Calculated properties

Calculations on the gas-phase ligand exchange Rh(C2H4)2(acac) + GeH4 → RhH(C2H4)2 + GeH3OC(CH3)(CHC(CH3)(O)) (acac: acetylacetonate) with ωB97X-D3(BJ) yield a new Rh–H bond length in the first product of 1.50 Å, a Mayer bond order of the new Rh-H bond in the first product of 0.97, a Hirshfeld stockholder charge on the first product's rhodium atom of 0.31 e, a r(Ge–O) for the bond formed in the second product of 1.83 Å, a Ge–O Mayer bond order in the second product (new bond) of 0.93 and a partial atomic charge of germanium in the second product (Hirshfeld method) of 0.37 e.
With r²SCAN on HSE06 geometries, we obtain for C_O-Si_Hf in ferroelectric orthorhombic hafnium dioxide (charge +1, spin 1/2, on the O site with 4 Hf at a mean 2.18 Å, about C1 symmetry, nucleus: C with 1 O at 1.43 Å, 1 Si at 1.85 Å and 2 Hf at 2.35 to 2.82 Å, part of the defect and with the most spin) (remark: the electron may be partly the host's own) a spin density integrated over the atom's Voronoi cell of 0.722 electrons.
With HSE06-D3(BJ)//r²SCAN+rVV10, we obtain for the ligand transfer F* + Al(C2H5)3 → C2H5* + AlF(C2H5)2, which hands C2H5 to a top Ga atom (originally bonded to 3 F and 2 O) on fluorinated β-Ga2O3(010), with 11.6 F per nm² (1.37 nm² cell) (remark: r2SCAN+rVV10 missed its lab check on barriers; a more strongly bound state lies off this path; the saddle may be that of another motion; the surface is metastable, as it has a lower form) an overall barrier including desorption (largest rise from any state to a later one) of 1.70 eV.
With LC-ωPBE-D3(BJ)/SMD//B3LYP-D4, we obtain for the aqueous-phase reaction SiF3-SiF3 + OH⁻ (Si–Si cleavage, Si cluster model) (associative attack at 1 molar etchant, with 3 more water molecules included explicitly) (remark: this method missed its lab check) a free energy of the pre-reaction complex with respect to the isolated reactants at 25 °C of 39.4 kJ/mol, a ΔG_TS1 referenced to the separate reactants (Si–O bond making and H transfer, T = 25 °C) of 46.2 kJ/mol, a Gibbs energy change from the separated reactants to the first intermediate (adduct) at 25 °C of -111.5 kJ/mol, a Gibbs free energy of TS2 (Si–Si bond cleavage) relative to the separated reactants at 25 °C of -55.6 kJ/mol, a ΔG(separated reactants → Int2) at 25 °C, with the bond cleaved and a new substituent on the central atom of -61.9 kJ/mol and a Gibbs free energy change ΔG from the free reactants to the 3rd intermediate (bond broken, central atom bearing a new group) at 25 °C of -65.2 kJ/mol.
With RPBE ΔSCF on r²SCAN+rVV10 geometries, we obtain for a surface Co atom (bonded to 9 Co, and to O and C of the adsorbate; 0.1 Å above the adsorbate-free surface's top heavy atom) beside the adsorbed product of the step OMe* → O* + CH3* (earlier: OMe is adsorbed alone) on uncovered (0001) face of cobalt (adsorbed at a surface density of 1.19 × 10¹⁴ per cm²) (remark: its calibration, in a metal, may not carry over; the product may have lower forms; about the mean of a spin-split line) a BE(Co 2p3/2) relative to the Fermi edge with single-line experimental calibration of 778.25 eV.
Calculations on B migration by the interstitial mechanism in W (Pm-3n) with r²SCAN+rVV10 + harmonic transition-state theory on rescaled r²SCAN geometries and vibrations (remark: the same calculation in r2SCAN missed its lab check on diffusivities) yield a log₁₀ D (D in m²/s) at 100 °C of -15.7, a log₁₀ D (D in m²/s) at 400 °C of -11.6, a log₁₀ D (D in m²/s) at 800 °C of -9.8, an Arrhenius activation energy E_a of diffusion at 400 °C of 0.67 eV and a log10 of the diffusion pre-exponential factor D_0 (m²/s) at 400 °C of -6.6.
Calculations on a recoiling W atom in WSe2 (2H polytype, bonded to 6 Se, 150-atom cell at 0 K, at r2SCAN+rVV10's lattice, kicked about 3° off [10-10], 65° from pointing at a bonded neighbour, on a line that passes 1.5 Å from the W atom 2.9 Å ahead, one trajectory after a recoil of 29.7 eV) with RPBE on r²SCAN geometries (remark: not checked against measurements) yield a total formation energy of the relaxed residual defects of 9.03 eV.
With r²SCAN+rVV10, we obtain for GaN(10-10), with one NH2 on each top Ga and one H on each top N, after replacing 1.0 NH2 per nm² by Cl (0.99 nm² cell) (remark: from a provisional projection) a Cl-Ga ICOHP (avg.), added Cl attached to 1 Ga of -6.15 eV and an average Cl–Ga ICOBI of added Cl atoms coordinated to 1 Ga of 0.76.
Calculations on the gas-phase ligand exchange RuF5 + Al(CH3)2Cl → RuClF4 + Al(CH3)2F with PW6B95-D3(BJ)//ωB97X-D3(BJ) (remark: not checked against measurements) yield a H(products) − H(reactants) at 298 K of -90.1 kJ/mol.
With PBE0-D3(BJ)//ωB97X-D3(BJ), we obtain for the gas-phase Ru(CH3)2Cl2···Al(CH3)3 adduct formed prior to ligand exchange to Ru(CH3)3Cl and Al(CH3)2Cl (multiplicity = 3) (remark: not checked against measurements) a H − H(separated reactants) at 298 K of -72.4 kJ/mol.
Calculations on the band of the Si-O stretch of OH bonded to Si (mixed with the motion of the slab's own bonds; the lower in wavenumber of 2 such; 7 modes per cell) at the reacting site before the step O-H* + HfCl4 → O-HfCl3* + HCl on Si(111) with each topmost Si atom capped by a single OH group (computational cell 1.2 nm² in area) with r²SCAN+rVV10 (remark: an idealized termination) yield a ν̃_harm of the band's lowest-wavenumber component of 792 cm^-1 and a harmonic frequency ω of the band's highest-frequency mode of 809 cm^-1.
With PBE0-D3(BJ)//ωB97X-D3(BJ), we obtain for the product complex of the gas-phase protolysis TaCp(CO)4 + N2H4 → Ta(NH2NH)(CO)4 + CpH (multiplicity: singlet) (remark: not checked against measurements) a H − H(separated reactants) at 298 K of 94.5 kJ/mol.